{"formula": "gas-phase reaction SnCl3(OEt) → SnCl3 + OEt", "xc": "PBE0-D3(BJ)", "remark": "not checked against measurements", "bond dissociation enthalpy (BDE) at 298 K [kJ mol⁻¹]": 279.5, "ΔS_rxn at 298 K and 1 bar [J/(mol K)]": 185}
{"formula": "amorphous InZnO_x (In/Zn = 1/3)", "case": "Zn atom (bonded to 4 O at 1.95 to 2.11 Å), defect-free, quenched sample 1", "xc": "r²SCAN", "remark": "such values missed their lab check; a learned potential made the glass", "QCC C_Q for Zn-67 [MHz]": 16.6, "asymmetry η_Q of the quadrupole coupling tensor": 0.36}
{"formula": "hydrogen-terminated silicon (111) with one Si-H bond per top-layer atom", "case": "etch step (*Si)3Si• + SF6(g) → (*Si)3SiF + SF5(g) (the dangling bond taking F from SF6), 1.15 nm² cell", "xc": "r2SCAN+rVV10", "remark": "its k-points omit Γ, so the gap may be too wide", "slab HOMO energy vs. vacuum before the reaction step [eV]": -5.06, "vacuum-referenced lowest unoccupied eigenvalue of the slab prior to the step [eV]": -3.96, "highest occupied energy level of the slab relative to vacuum after the reaction step and removal of any gaseous product [eV]": -5.25}
{"formula": "gas-phase reaction e + SO₂Br → SO₂ + Br⁺ + 2e", "xc": "r2SCAN-D4//ωB97X-D3(BJ)", "remark": "not checked against measurements", "E_th (thermochemical, 0 K) [eV]": 12.28}
{"formula": "O vacancy near the interface of a HfO₂ and SiO₂ bilayer on Si(001), HfO₂ outermost", "case": "4.5 Å into the amorphous HfO2 from interface 2, the first interface of SiO2 with HfO2, at a site bonded to 3 Hf", "xc": "r²SCAN", "remark": "one site in one model; a nearby site is lower; a lower state of another sort isn't counted; not converged with the cell's size; a lower structure may be missing; the same calculation in HSE06 missed its lab check", "effective correlation energy U_eff at charge state +1 [eV]": -0.86}
{"formula": "gaseous HfHCl2", "case": "name: dichlorohydridohafnium", "xc": "r2SCAN-D4//ωB97X-D3(BJ)", "remark": "not checked against measurements", "ionisation energy (vertical) [eV]": 8.09, "adiabatic ionisation energy [eV]": 7.58, "electron affinity at the fixed neutral geometry [eV]": 0.86, "adiabatic electron affinity [eV]": 1.04, "vertical electron detachment energy of the anion [eV]": 1.16}
{"formula": "an isolated pair of neutral F and In atoms", "case": "lowest electronic state found, head-on collision, by centre-of-mass energy", "xc": "scalar-relativistic PBE0", "remark": "not checked against measurements", "minimum internuclear distance at a collision energy of 1000 eV [angstrom]": 0.4798, "minimum internuclear distance at a collision energy of 3000 eV [angstrom]": 0.3126}
{"formula": "CoSi", "sg": "P2₁3, No. 198", "case": "freestanding 0.66 nm thick membrane with (100) surface orientation, made, 12 atomic layers, both faces Co/Si-terminated and cut 1.32 Å above the next Co/Si layer, 300 K, current along the less conductive in-plane <100> axis, by projection on atomic spheres", "xc": "r²SCAN", "remark": "magnetic here, unlike the bulk, perhaps spuriously; functionals differ widely on its moments", "G_layer/G_total (ballistic, layer 7 from the top, Co) [%]": 13.9, "G_layer/G_total (ballistic, layer 8 from the top, Si) [%]": 1.3, "G_layer/G_total (ballistic, layer 9 from the top, Si) [%]": 1.5, "G_layer/G_total (ballistic, layer 10 from the top, Co) [%]": 15.8, "G_layer/G_total (ballistic, layer 11 from the top, Co) [%]": 17.9, "G_layer/G_total (ballistic, layer 12 from the top, Si) [%]": 3.2}